{"formula": "fluorite-type nickel disilicide", "case": "uniaxial [001] strain of +1.2%", "xc": "PBE", "lowest zone-centre optic mode frequency (negative when imaginary) [cm^-1]": 297.1}
{"formula": "GeSi5N8", "sg": "Pm", "case": "+1.6% biaxial strain in the (001) plane", "xc": "GLLB-SC", "calculated band gap [eV]": 6.0}
{"formula": "Nb2VN3", "sg": "Immm", "case": "under an applied pressure of 1.5 GPa", "xc": "PBEsol", "volume [Å3/atom]": 10}
{"formula": "Ba2ZrRuO6", "sg": "Fm-3m", "case": "-1% biaxial strain in the (001) plane", "xc": "PBE", "calculated band gap [eV]": 0.0}